{"compound": "BaCaCdSe3", "space_group": "Cmcm", "system": "with the lattice vectors of BaCaCdS3", "method": "PBEsol", "lowest zone-center optical phonon frequency (negative if imaginary) [1/cm]": 36.22, "average high-frequency dielectric constant": 6.948, "direction-averaged n(0)": 2.636}
{"compound": "In3Ta", "space_group": "I4/mmm", "method": "HSE06", "lowest zone-center optical phonon frequency (negative if imaginary) [1/cm]": 74.19}
{"compound": "HfSiTi", "space_group": "P4/nmm", "system": "under uniaxial strain of +0.8% in the [110] direction", "method": "HSE06", "lowest zone-center optical phonon frequency (negative if imaginary) [1/cm]": 108.5}
{"compound": "AsO5Ta", "space_group": "P4/nmm", "system": "under uniaxial strain of -1.2% in the [110] direction", "method": "PBEsol", "lowest zone-center optical phonon frequency (negative if imaginary) [1/cm]": -73.49, "average high-frequency dielectric constant": 4.383, "direction-averaged n(0)": 2.094}
{"compound": "BBr3 (boron bromide)", "space_group": "P6_3/m", "method": "PET-OMAD-S+D3(BJ) (machine-learned potential)", "lowest zone-center optical phonon frequency (negative if imaginary) [1/cm]": 42.22}
{"compound": "NiCu2Sn2", "space_group": "P-6m2", "system": "+3.6% shear strain between [1-100] and [0001]", "method": "HSE06", "lowest zone-center optical phonon frequency (negative if imaginary) [1/cm]": 84.45}
{"compound": "CdMgS2", "space_group": "P3m1", "system": "under uniaxial strain of -3% in the [1-100] direction", "method": "r²SCAN", "lowest zone-center optical phonon frequency (negative if imaginary) [1/cm]": 61.30}
{"compound": "HgO6Pb2Zn3", "space_group": "P3m1", "method": "PBEsol", "lowest zone-center optical phonon frequency (negative if imaginary) [1/cm]": -31.90}
{"compound": "Al2As5B2In", "space_group": "R3m", "system": "applied [11-20]–[0001] shear of +1.12%", "method": "r²SCAN", "lowest zone-center optical phonon frequency (negative if imaginary) [1/cm]": 40.28}
{"compound": "O5PTa", "space_group": "P4/nmm", "method": "PBEsol", "lowest zone-center optical phonon frequency (negative if imaginary) [1/cm]": 36.80, "average high-frequency dielectric constant": 4.056, "direction-averaged n(0)": 2.014, "birefringence Δn (ne − no)": 0.063}
{"compound": "AlAs2Bi3Ga4", "space_group": "Imm2", "method": "PET-OMat-S (machine-learned potential)", "remark": "metallic, and in good metals electrons carry most of the heat; the lattice part leaves out scattering by electrons, so may be too high", "lowest zone-center optical phonon frequency (negative if imaginary) [1/cm]": 30.56, "direction-averaged lattice contribution to the thermal conductivity at 300 K [W/(m K)]": 5.637, "average lattice thermal conductivity of the isotopically pure crystal at 300 K [W/(m K)]": 5.661}
{"compound": "FeNbPt2", "space_group": "P4/mmm", "method": "PET-OMat-S (machine-learned potential)", "lowest zone-center optical phonon frequency (negative if imaginary) [1/cm]": 84.47}
{"compound": "MgNScZr2", "space_group": "P4/mmm", "method": "HSE06", "lowest zone-center optical phonon frequency (negative if imaginary) [1/cm]": 192.0}
{"compound": "CaSe2Sn", "space_group": "P4/mmm", "method": "PET-MAD-S 1.6 (machine-learned potential)", "lowest zone-center optical phonon frequency (negative if imaginary) [1/cm]": -51.33}
{"compound": "m-lanthanum orthoniobate", "system": "biaxially strained by -1% in the (010) plane", "experiment": "unstrained LaNbO4 (C2/c): refractive index = 2.087 (at 589 nm, least principal value)", "method": "PBEsol", "lowest zone-center optical phonon frequency (negative if imaginary) [1/cm]": 111.8, "average high-frequency dielectric constant": 4.945, "direction-averaged n(0)": 2.224}
{"compound": "AuGa6La", "space_group": "P4/mmm", "system": "under 15 GPa pressure", "method": "HSE06", "lowest zone-center optical phonon frequency (negative if imaginary) [1/cm]": 38.48}
{"compound": "Zr2Ta2Cu", "space_group": "I4/mmm", "method": "PBEsol", "lowest zone-center optical phonon frequency (negative if imaginary) [1/cm]": 91.04, "phonon-limited basal-plane resistivity at 300 K [μΩ-cm]": 32.09, "phonon contribution to the c-axis resistivity at 300 K [μΩ-cm]": 62.80, "EPC constant λ": 0.768, "electronic mean free path at T = 300 K [nm]": 2.688}
{"compound": "β′-Cu4Ti", "method": "PBEsol", "lowest zone-center optical phonon frequency (negative if imaginary) [1/cm]": 164.6, "phonon-limited basal-plane resistivity at 300 K [μΩ-cm]": 24.71, "phonon contribution to the c-axis resistivity at 300 K [μΩ-cm]": 12.92, "EPC constant λ": 0.150, "electronic mean free path at T = 300 K [nm]": 12.42}
{"compound": "BiTeF", "space_group": "P63mc", "method": "r²SCAN", "lowest zone-center optical phonon frequency (negative if imaginary) [1/cm]": 10.26, "average high-frequency dielectric constant": 8.083, "direction-averaged n(0)": 2.843}
{"compound": "MgYAlPb2", "space_group": "P3m1", "method": "PBEsol", "lowest zone-center optical phonon frequency (negative if imaginary) [1/cm]": 57.89}
{"compound": "AuIrO2", "space_group": "P6_3/mmc", "system": "with the lattice vectors of AuAlO2", "method": "HSE06", "lowest zone-center optical phonon frequency (negative if imaginary) [1/cm]": 16.94}
{"compound": "Al3PtRu2", "space_group": "P4/mmm", "method": "PBEsol", "lowest zone-center optical phonon frequency (negative if imaginary) [1/cm]": 89.03, "phonon-limited basal-plane resistivity at 300 K [μΩ-cm]": 8.028, "phonon contribution to the c-axis resistivity at 300 K [μΩ-cm]": 12.21, "electronic mean free path at T = 300 K [nm]": 15.50}
{"compound": "Hf2PtTa3", "space_group": "R-3m", "system": "with the lattice vectors of Hf2V3Pt", "method": "PET-OMat-S (machine-learned potential)", "lowest zone-center optical phonon frequency (negative if imaginary) [1/cm]": 85.80}
{"compound": "La2AsSb", "space_group": "P4/mmm", "method": "LDA", "lowest zone-center optical phonon frequency (negative if imaginary) [1/cm]": 69.08}